Computed values

Task: estimate the RPBE result for the (11-20) facet of ScAgS2 (R3m) (slab thickness = 7.4 Å) (remark: doubtful: it includes the strain energy of another functional's geometry).
Answer: surface energy 0.32 J/m2

Task: estimate the SevenNet-l3i5 (machine-learned potential) result for the (010) facet of Ta3CN2 (Amm2) (slab thickness = 4.6 Å).
Answer: surface energy 2.53 J/m2

Task: estimate the revPBE result for the (010) facet of monoclinic HfO2 (slab thickness = 5.2 Å) (remark: doubtful: it includes the strain energy of another functional's geometry).
Answer: surface energy 2.29 J/m2

Task: estimate the EAM (force field) result for the (001) facet of bcc Fe (Im-3m) (slab thickness = 7.1 Å).
Answer: surface energy 1.79 J/m2
Measurements on Fe (Im-3m) find a mean surface energy of 1.95 J/m².

Q: What does GGA-PBE give for the (100) facet of VMoPt4 (C2/m) (slab thickness = 16.8 Å)?
A: The surface energy is 2.26 J/m2.

Task: estimate the GGA-PBE result for the (100) surface of MgZn (Pmmn) (6.2 Å film).
Answer: surface energy 0.65 J/m2

Q: What does BLYP give for the (001) surface of Pd (Fm-3m) (15.5 Å film) (remark: doubtful: it includes the strain energy of another functional's geometry)?
A: The surface energy is 0.94 J/m2.
In experiments on Pd (fcc, Fm-3m), the mean surface energy is 2.1 J/m².

Task: estimate the GGA-PBEsol result for the (110) surface of LaBi2 (Cmce) (9.2 Å film).
Answer: surface energy 0.83 J/m2

Task: estimate the PET-OMat-S (machine-learned potential) result for the (110) facet of zinc-blende InP (F-43m) (slab thickness = 10.4 Å).
Answer: surface energy 0.58 J/m2
In the lab, it shows a surface energy of 0.86 J/m² (single crystal, (110) face, indentation bend fracture).

Task: estimate the r²SCAN result for the (11-20) facet of Ga4P2AsSb (R3m) (slab thickness = 8.0 Å) (remark: doubtful: it includes the strain energy of another functional's geometry).
Answer: surface energy 0.62 J/m2

Q: What does GGA-PBE give for the (100) surface of CoPtSi2 (Pmn21) (10.3 Å film) (remark: doubtful: it includes the strain energy of another functional's geometry)?
A: The surface energy is 1.93 J/m2.

Q: What does GGA-PBEsol give for the (10-10) facet of MoP (P63/mmc) (slab thickness = 8.3 Å)?
A: The surface energy is 1.77 J/m2.

Task: estimate the MACE-MPA-0 (machine-learned potential) result for the (100) facet of lautite (CuAsS) (Pnma) (slab thickness = 5.6 Å).
Answer: surface energy 0.33 J/m2

Task: estimate the PET-MAD-S 1.6 (machine-learned potential) result for the (010) facet of RhSi (P21/c) (slab thickness = 6.9 Å).
Answer: surface energy 1.87 J/m2

Task: estimate the MEAM (force field) result for the (10-10) facet of hexagonal close-packed Ni (slab thickness = 16.9 Å).
Answer: surface energy 1.67 J/m2
Measurements on Ni (Fm-3m) find a mean surface energy of 2.28 J/m².

Task: estimate the revPBE result for the (010) facet of orthorhombic WP2 (slab thickness = 16.7 Å) (remark: doubtful: it includes the strain energy of another functional's geometry).
Answer: surface energy 1.23 J/m2

Q: What does RPBE give for the (100) facet of Sr2MgB2S6 (C2/m) (slab thickness = 14.5 Å) (remark: doubtful: it includes the strain energy of another functional's geometry)?
A: The surface energy is 0.29 J/m2.

Task: estimate the GGA-PBE result for the (100) facet of orthorhombic IrSi (slab thickness = 11.1 Å).
Answer: surface energy 2.50 J/m2

Q: What does LDA give for the (100) surface of Ni2InSb (Pmn21) (5.8 Å film) (remark: doubtful: it includes the strain energy of another functional's geometry)?
A: The surface energy is 1.44 J/m2.

Q: What does WC give for the (001) facet of LuN (Fm-3m) (slab thickness = 11.9 Å) (remark: doubtful: it includes the strain energy of another functional's geometry)?
A: The surface energy is 1.32 J/m2.

Task: estimate the GGA-PBE result for the (101) facet of LaMn2Ge2 (I4/mmm) (slab thickness = 11.3 Å) (remark: doubtful: it includes the strain energy of another functional's geometry).
Answer: surface energy 1.42 J/m2

Q: What does r2SCAN+rVV10 give for the (11-20) facet of AgBiS2 (R-3m) (slab thickness = 8.0 Å) (remark: doubtful: it includes the strain energy of another functional's geometry)?
A: The surface energy is 0.68 J/m2.

Q: What does PET-OMat-S (machine-learned potential) give for the (110) facet of tetrataenite (NiFe) (slab thickness = 7.0 Å)?
A: The surface energy is 2.49 J/m2.

Task: estimate the GGA-PBEsol result for the (100) surface of Ba2CdAs2 (Cmc21) (9.1 Å film).
Answer: surface energy 0.79 J/m2

Task: estimate the r²SCAN result for the (11-20) facet of alpha-MoB2 (slab thickness = 9.1 Å).
Answer: surface energy 2.24 J/m2

Task: estimate the SevenNet-l3i5 (machine-learned potential) result for the (010) facet of ordered Mg0.75Zn0.25O (C2/m) (slab thickness = 6.0 Å).
Answer: surface energy 1.78 J/m2

Q: What does GGA-PBEsol give for the (100) facet of Pb2SnSe3 (I4/mmm) (slab thickness = 8.6 Å)?
A: The surface energy is 0.30 J/m2.

Task: estimate the GGA-PBE result for the (11-20) facet of InAlNSb (P3m1) (slab thickness = 5.8 Å) (remark: doubtful: it includes the strain energy of another functional's geometry).
Answer: surface energy 0.35 J/m2

Q: What does LDA give for the (010) facet of Ge5SSe2Te2 (Cm) (slab thickness = 4.0 Å) (remark: doubtful: it includes the strain energy of another functional's geometry)?
A: The surface energy is 0.33 J/m2.

Task: estimate the GGA-PBEsol result for the (100) surface of Sc2AlN3 (C2/m) (9.2 Å film).
Answer: surface energy 3.01 J/m2

Task: estimate the PBE+D3 result for the (11-20) facet of Ga2NAs (R3m) (slab thickness = 7.3 Å).
Answer: surface energy 0.38 J/m2

Q: What does LDA give for the (11-20) facet of AgGaO2 (P3m1) (slab thickness = 9.3 Å) (remark: doubtful: the cells may differ in a second way, such as a distortion that only some of them made, so their differences needn't come from the stated change)?
A: The surface energy is -0.20 J/m2.